Calculated properties

A Nb dopant on a Mo site (NbMo) in MoInF6 (R-3) (1 in 4) was studied in HSE06 (remark: doubtful: two programs disagree under PBEsol), where its substitution energy E_sub equals -1.40 eV.
CaIrAu (Imma) was studied in PBEsol, where its average DOS within approximately ±0.4 eV of the Fermi level equals 0.651 states/eV per atom, its Voigt–Reuss–Hill shear modulus equals 54.91 GPa, its Young's modulus (Voigt–Reuss–Hill average) equals 145.3 GPa, its Poisson's ratio (Voigt–Reuss–Hill average) equals 0.324, its longitudinal sound speed in the polycrystalline material equals 4.086 km s⁻¹ and its transverse wave speed c_T in a polycrystalline solid equals 2.087 km s⁻¹.
the GaGe2Bi (110) surface (I-42d) (6.4 Å film) was studied in PBEsol (remark: doubtful), where its average DOS within approximately ±0.2 eV of the Fermi level equals 0.321 states/eV per atom.
Lu substituting for Ti in geikielite (MgTiO3) (R-3) (1 in 8) was studied in LDA (remark: doubtful: it includes the strain energy of another functional's geometry), where its substitution energy E_sub equals 2.54 eV.
HfTi2C2N (I4mm) was studied in r2SCAN, where its ΔH_f equals -1.34 eV per atom.
Within WC, the Co3Al (110) surface (Fm-3m) (7.9 Å film) (remark: doubtful: it includes the strain energy of another functional's geometry) is found to have a surface energy σ of 2.34 J m⁻².
Within PET-MAD-S 1.6 (machine-learned potential), the HfZr2Ru3 (10-10) surface (P-3m1) (11.8 Å film) is found to have a surface energy σ of 2.56 J m⁻².
Within HISS, the (110) surface of La2Si2O7 (C2/m) (11.4 Å film) is found to have a CBM depth below vacuum of 0.95 eV.
Within rMGGAC, a (010) film of TlF (about 9 Å thick, with K for the outermost Tl) is found to have an ionization potential of 4.61 eV.
The (110) surface of Al2GeTe (I-42d) (19.0 Å film) was studied in MS-PBEl, where its ionization potential equals 4.89 eV.
A (11-20) film of Sr2AsI (about 9 Å thick (on the ordered crystal's own axes), with Sb for the outermost As) was studied in r2SCAN, where its theoretical bandgap equals 1.35 eV.
Li substituting for Mg (site 1 of 2) in MgBiO3 (R3) (1 in 8) was studied in LDA (remark: doubtful), where its total magnetic moment per cell equals 0.001 μ_B and its largest single-site spin moment (m_max) equals 0.000 μ_B.
A Ge dopant on a Si site (GeSi) in K2SiP2 (Ibam) (1 in 6) was studied in PBEsol, where its substitution energy E_sub equals 0.60 eV.
the Y2Pt6P (10-11) surface (R-3m) (14.0 Å film) was studied in HISS (remark: doubtful: it includes the strain energy of another functional's geometry), where its surface energy σ equals 1.43 J m⁻².
The (001) surface of HfVGe (P4/nmm) (7.2 Å film) was studied in PBEsol+DMFT, where its largest long-lived d-shell local moment in the paramagnetic state equals 0.261 μ_B, its largest instantaneous d-shell magnetic moment equals 1.872 μ_B and its quasiparticle mass enhancement equals 1.120.
The neutral Y vacancy (VY) (next to 5 As and 1 Sb) in Y4As3Sb (Cmmm) (32-atom cell, from the pure elements) was studied in PBEsol, where its E_form equals 5.96 eV.
the Zr2TiNbN4 (110) surface (P4mm) (4.4 Å film) was studied in r2SCAN, where its average DOS within approximately ±0.2 eV of the Fermi level equals 0.573 states/eV per atom.
Within r2SCAN, the neutral Zr vacancy (VZr) in YZr2Ga9 (P4/mmm) (24-atom cell, from the pure elements) (remark: doubtful) is found to have an E_form of 2.16 eV.
Within SevenNet-l3i5 (machine-learned potential), a Cl dopant on a S site (ClS) (next to 3 In and 1 Mg) in MgMnIn4S8 (R3m) (1 in 16) (remark: not the ground state) is found to have a substitution energy E_sub of -0.50 eV.
Within r2SCAN+SOC, the BaRh4Sn6 (001) surface (I-42m) (9.6 Å film) is found to have a work function of 4.33 eV.
the MnPd4Cu4 (110) surface (I4/mmm) (11.1 Å film) was studied in HISS, where its theoretical bandgap equals 0.00 eV.
A neutral Se-on-Te antisite defect (SeTe) (next to 1 Cd and 3 Hg) in Cd2Hg4Se3Te3 (Cm) (36-atom cell, from the pure elements) was studied in r2SCAN+D3(BJ) (remark: doubtful: it includes the strain energy of another functional's geometry), where its E_form equals -0.14 eV.
CdZnSi2P4 (I-4) was studied in DD-RSH-CAM, where its theoretical largest eigenvalue gap in the neighborhood of the Fermi level equals 2.158 eV and its theoretical HOMO-LUMO energy gap ΔE_HL equals 2.158 eV.
A sheet of OsOF3 (Cmcm) (2 layers) was studied in rev-vdW-DF2, where its cleavage energy equals 0.44 J m⁻².
UAu2Al2 (Cmme) was studied in SevenNet-0 (machine-learned potential) (remark: not the ground state), where its bulk elastic modulus equals 111 GPa.
The neutral O vacancy (VO) (next to 2 Ti) in Sr3Ti2AlO9 (P-3m1) (45-atom cell, from the pure elements) was studied in SevenNet-0 (machine-learned potential), where its E_form equals -0.48 eV.
Within r2SCAN, the neutral In self-interstitial (In_i) in In3Ga4AlN8 (R3m) (48-atom cell, from the pure elements) is found to have an E_form of 5.32 eV.
A (001) film of FeRh2Al8 (about 11 Å thick (on the ordered crystal's own axes), with Ga for the outermost Al) was studied in r2SCAN (remark: doubtful), where its spin polarisation near the Fermi level equals 5.53 %.
In the lab, ZnN6 (phase not stated) shows a formation enthalpy of 50.8 kcal/mol. Within LAK, ZnN6 (C2) (remark: doubtful: it includes the strain energy of another functional's geometry) is found to have a ΔH_f of 0.32 eV per atom.
Within HSE06, the RbPS3 (110) surface (Immm) (5.4 Å film) is found to have an ionization potential of 5.97 eV.
Within OFR2, NiCu4 (I4/m) (remark: doubtful: it includes the strain energy of another functional's geometry) is found to have a ΔH_f of 0.01 eV per atom.
Within HSE06, I substituting for S (site 1 of 2) in a sheet of Pt3TeS4Se (1 in 16) is found to have a theoretical largest eigenvalue gap in the neighborhood of the Fermi level of 1.747 eV and a theoretical HOMO-LUMO energy gap ΔE_HL of 0.000 eV.